Compound, Space group, Case, Theory, Result
Cs3LiAg2Si3Te9, P213, temperature: 300, "Boltzmann equation in PET-MAD, on a structure that the potential relaxed and DFT didn't", MLIP-BTE average phonon linewidth normalized by frequency at room temperature 31.34 %
Cu3Mg2SbO6(11-20) slab, R-3c, -, r2SCAN, E_surf 1.10 J m-2
Mn2FeB4, Immm, -, r2SCAN, bulk modulus 203 GPa
Tl4CdNb2O8, C2, -, HSE06, atomic volume 22.2 Å3/atom
TiGeO4, Cmmm, temperature: 300, r2SCAN+U, "maximum directional κL at room temperature from the r2SCAN+U phonon Boltzmann transport equation 32.09 W m⁻¹ K⁻¹; orientation-averaged κph at room temperature with all elements monoisotopic (Boltzmann transport, r2SCAN with a Hubbard U correction) 22.66 W m⁻¹ K⁻¹; four-phonon contribution to the total scattering rate of heat-carrying phonons at room temperature (BTE, r2SCAN+U) 4.7 %; Λ50 (r2SCAN+U phonon BTE, 300 K) 29.9 nm; r2SCAN+U phonon thermal conductivity in the a direction at room temperature from Boltzmann transport theory 18.90 W m⁻¹ K⁻¹; b-axis lattice thermal conductivity κl at room temperature from Boltzmann transport theory at the r²SCAN+U level 15.80 W m⁻¹ K⁻¹"
CrB-type YSi, -, -, r2SCAN, magnetization M 0.00 μB/atom
MgGa3, Pm-3m, -, r2SCAN, spin polarization of the current (negative for minority spin) 0.00 %; lowest intraband plasma frequency over all polarization directions 9.71 eV; largest principal value of the plasma frequency tensor 9.71 eV; ρλ product 7.8 10⁻¹⁶ Ω m²; ρ × λ (best axis) 7.8 10⁻¹⁶ Ω m²; (ρλ)_max (worst axis) 7.8 10⁻¹⁶ Ω m²
Mg4Pd5Sn4(221) slab, P-43m, -, PBEsol, E_surf 1.10 J m-2
Cu2CdSnSe3S, Cm, -, HSE06, computed VBM–CBM gap 0.74 eV
ZnGa2GeN4, Pmn21, temperature: 300, r2SCAN, κL along c at room temperature (r2SCAN-BTE) 94.57 W m⁻¹ K⁻¹
1T-NbS2, -, pH: 7, a Pourbaix diagram, "energy above the Pourbaix hull at pH = 7 and E = 1.23 V 6.25 eV/atom; fraction of atoms, not counting oxygen and hydrogen, that pass into solution or the gas phase at pH 7 and a potential of 1.23 V 67 %; Pilling–Bedworth ratio for the O-containing solids formed at pH 7 and 1.23 V 0.7"
Tl2PbZrSe4, I-42m, -, r2SCAN+rVV10, magnetization M 0.00 μB/atom
HfW24O50, P3, -, r2SCAN+U, modulus of elasticity in shear 136 GPa; Young's modulus E 345 GPa
NdBi2, Cmce, -, r2SCAN+rVV10, modulus of elasticity in shear 27 GPa; Young's modulus E 69 GPa
ordered CdSe0.25S0.75, P-43m, -, HSE06, computed VBM–CBM gap 1.90 eV
Al2CS(112) slab, I-42d, -, r2SCAN, E_surf 1.57 J m-2